compound; space group; system; functional; remark; result
SrAg2TiS4; #23; -; r²SCAN; -; "average phonon frequency of the Ag atoms 74 cm⁻¹; average phonon frequency of the Sr atoms 82 cm⁻¹; average phonon frequency of the Ti atoms 265 cm⁻¹; average phonon frequency of the S atoms 216 cm⁻¹"
Y2Si2O7; Pnma; holes; r2SCAN + SOC; -; "Seebeck coefficient (1e+18 cm⁻³ doping, 900 K) 781 uV/K; Seebeck coefficient (1e+19 cm⁻³ doping, 900 K) 583 uV/K; Seebeck coefficient (1e+20 cm⁻³ doping, 900 K) 384 uV/K; Seebeck coefficient (1e+21 cm⁻³ doping, 900 K) 184 uV/K"
weberite-type Y3TaO7; #20; -; r²SCAN; -; "average phonon frequency of the Y atoms 183 cm⁻¹; average phonon frequency of the Ta atoms 179 cm⁻¹; average phonon frequency of the O atoms 422 cm⁻¹"
Ni2FeRhO6; R3; at 300 K; r2SCAN+U; -; "phonon thermal conductivity along the a axis 14 W/mK; LTC along the b-axis 14 W/mK; κ_L along c 13 W/mK"
Cs2O2; #71; -; r2SCAN+rVV10; -; "average on-site IFC (Cs) 52 N/m; average on-site IFC (O) 142 N/m"
GdCuO3; #167; -; r²SCAN; -; "dω_max/dP 6.0 cm-1/GPa; mode Grüneisen parameter of the highest-frequency phonon 1.85; smallest Gruneisen parameter of phonon modes at 50 cm-1 and above 0.4; modulus of volume elasticity 188 GPa"
TiNi2Cu; #59; -; r²SCAN; -; "dω_max/dP 2.9 cm-1/GPa; mode Grüneisen parameter of the highest-frequency phonon 1.90; smallest Gruneisen parameter of phonon modes at 50 cm-1 and above 1.5; modulus of volume elasticity 193 GPa"
YNb3(PO4)6; #146; -; r²SCAN; signs depend on the cell's orientation; "piezoelectric charge coefficient d11 -0.6 pC/N; piezoelectric charge coefficient d14 0.7 pC/N; piezoelectric charge coefficient d15 0.5 pC/N; piezoelectric charge coefficient d22 0.4 pC/N; piezoelectric charge coefficient d31 1.3 pC/N; piezoelectric charge coefficient d33 -0.8 pC/N"
Na2ReO3; #193; -; r²SCAN; -; "phonon contribution to the Helmholtz free energy (T = 50 K) 58 meV atom⁻¹; phonon contribution to the Helmholtz free energy (T = 100 K) 56 meV atom⁻¹; phonon contribution to the Helmholtz free energy (T = 200 K) 45 meV atom⁻¹; phonon contribution to the Helmholtz free energy (T = 298 K) 25 meV atom⁻¹; phonon contribution to the Helmholtz free energy (T = 600 K) -74 meV atom⁻¹; phonon contribution to the Helmholtz free energy (T = 1000 K) -261 meV atom⁻¹"
MgNb2O6; P42/mnm; holes; r2SCAN + SOC; -; "Seebeck coefficient (1e+18 cm⁻³ doping, 300 K) 578 uV/K; Seebeck coefficient (1e+19 cm⁻³ doping, 300 K) 381 uV/K; Seebeck coefficient (1e+20 cm⁻³ doping, 300 K) 193 uV/K; Seebeck coefficient (1e+21 cm⁻³ doping, 300 K) 54 uV/K"
InN; F-43m; at 600 K; r²SCAN; -; "lattice component of thermal conductivity (κ_l) 50 W/mK; phonon thermal conductivity of the isotopically pure crystal 50 W/mK; phonon thermal conductivity for a grain size of 100 nm 24 W/mK; phonon thermal diffusivity D_ph 20 mm²/s; C_V/V 2.47 MJ/(m³ K); heat-capacity-weighted mean anharmonic linewidth relative to frequency (%) 0.58"
Cu3Mo2O10; P21/c; -; r²SCAN; "has imaginary modes; may be too low, without LO-TO splitting"; high-frequency edge of the phonon DOS 983 cm⁻¹
La2O2Te; P63/mmc; at 300 K; r²SCAN; -; "cubic anharmonic force as a percentage of the harmonic force at classical thermal displacements 15; Γ_4ph as a percentage of Γ_total for heat-carrying phonons 5; percentage contribution of tunneling to thermal conductivity 2"
In3AsS3; #8; at 600 K; r2SCAN+rVV10; -; "frequency at 50% cumulative lattice thermal conductivity 34 cm⁻¹; frequency at 90% cumulative lattice thermal conductivity 87 cm⁻¹"
GePO3F; #14; -; r2SCAN and r2SCAN+rVV10; -; static dielectric constant ε_0 6
high-temperature BaSiO3; -; -; r²SCAN; -; "α_e 3.62; e⁻ polaron binding energy 149 meV; electron effective mass including polaronic renormalisation 0.99 m₀; α_h 17.4; mean LO phonon frequency ω_LO 39 meV"